Simulation summary

Formula & Space group & Functional & Result \\
\hline
ordered YAl$_{0.5}$In$_{0.5}$N$_2$ & R3m, rhombohedral & PBE & electron band mass 0.36 m₀ \\
SnZrSe$_4$ & P$\bar{4}$m2, tetragonal & PET-OMat-S (machine-learned potential) & E$_f$ -0.6 eV/atom \\